At the DFT (r2SCAN) level, a (100) film of HfZrSn2S8 (about 12 Å thick, with Te for the outermost S) shows an EA of 5.26 eV. At the DFT (PBEsol) level, a neutral scandium-on-bismuth antisite in Sc₂Cu₂Bi (P4/mbm) (30-atom cell, from the pure elements) shows a formation enthalpy of 0.81 eV. According to DFT (PBEsol), GaAlBAs₃(100) (Imm2) (3.8 Å film) has a specific surface energy of 0.63 J m⁻². At the r2SCAN-L level, a hafnium dopant on a tantalum site in 1T-TaS₂ (P-3m1) (1 in 9) shows a mean density of states in a window of roughly ±0.4 eV centred on EF of 0.459 states/eV per atom. According to hybrid DFT (HSE06), La₄Si₂Sb (I-42d) has a mean density of states in a window of roughly ±0.4 eV centred on EF of 0.603 states/eV per atom. At the DFT (r2SCAN) level, InGa₂BAs₄(11-20) (R3m) (9.8 Å film) shows an EA of 4.14 eV. According to DFT (LDA), a neutral indium-on-arsenic antisite in In₃AlN₃As (Pm) (32-atom cell, from the pure elements) (remark: doubtful: it includes the strain energy of another functional's geometry) has a formation enthalpy of -0.68 eV. At the DFT (PBEsol) level, a neutral rhodium-site vacancy in RhCu₄ (I4/m) (30-atom cell) shows a mean density of states in a window of roughly ±0.4 eV centred on EF of 0.572 states/eV per atom. At the optB88-vdW level, a tantalum dopant on a niobium site (site 1 of 2) in NbIr (Pmma) (1 in 12) shows a mean density of states in a window of roughly ±0.4 eV centred on EF of 0.858 states/eV per atom. According to DFT (r2SCAN), a neutral Ca vacancy in CaMg2La (Fm-3m) (32-atom cell) has an avg. 1NN radial relaxation around the defect (+ outward, − inward) of -0.149 Å and a max. displacement of host atoms of 0.149 Å. At the DFT (r2SCAN) level, Ti₃InN(100) (C2/m) (17.7 Å film) shows a mean density of states in a window of roughly ±0.2 eV centred on EF of 0.750 states/eV per atom. According to optPBE-vdW, Ag₂AlBO₄(100) (I-4) (12.0 Å film) has an ionization energy of 5.70 eV.